compound	space group	system	method	result
(10-11)-oriented MoFe2 Laves phase surface	-	top layer a half-occupied layer of Fe, then 2 Fe	r2SCAN	outward relaxation of surface Fe atoms relative to the slab center -0.26 angstrom
(111)-oriented L12 MnNi3 surface	-	top layer MnNi3, then MnNi3	r2SCAN	outward relaxation of surface Mn atoms relative to the slab center 0.07 angstrom; outward relaxation of surface Ni atoms relative to the slab center -0.06 angstrom
(100)-oriented cubic BAs surface	-	top layer a half-occupied layer of As, then B	r2SCAN	outward relaxation of surface As atoms relative to the slab center 0.33 angstrom
(100)-oriented CaNbO4 surface	P-1	top layer O, then O and Ca	r2SCAN	outward relaxation of surface O atoms relative to the slab center -0.04 angstrom
(0001)-oriented CePt2B surface	P6222	top layer a half-occupied layer of B, then CePt2	r2SCAN	outward relaxation of surface B atoms relative to the slab center -0.79 angstrom
CoF2	P42/mnm	(100) surface, ending in F over Co	r²SCAN+U	outward relaxation of surface F atoms relative to the slab center 0.10 angstrom
Zr5Ni4Al	P4/m	(100) surface, ending in half a plane of Zr over Ni	r2SCAN	outward relaxation of surface Zr atoms relative to the slab center -0.30 angstrom
(100)-oriented A15 Mo3Al surface	Pm-3n	top layer a half-occupied layer of Mo, then Mo2Al	r2SCAN	outward relaxation of surface Mo atoms relative to the slab center -0.17 angstrom
(001)-oriented Ba4Ru3O10 surface	Cmce	top layer a half-occupied layer of O, then RuO2	r2SCAN	outward relaxation of surface O atoms relative to the slab center -0.23 angstrom
Cu2CdGeS4	I-42m	(110) surface, ending in half a plane of Cu over S	r2SCAN	outward relaxation of surface Cu atoms relative to the slab center -0.66 angstrom
(100)-oriented Zr2Si surface	I4/mcm	top layer a half-occupied layer of Si, then Zr	r2SCAN	outward relaxation of surface Si atoms relative to the slab center -0.17 angstrom
(21-34)-oriented Y3ScO6 surface	R-3	top layer YO, then YO and O	r2SCAN	outward relaxation of surface Y atoms relative to the slab center -0.23 angstrom; outward relaxation of surface O atoms relative to the slab center -0.04 angstrom